Calculated properties

AgBi₂RhO₆ (R3, no. 146) by HSE06 → calculated bandgap energy 0.94 eV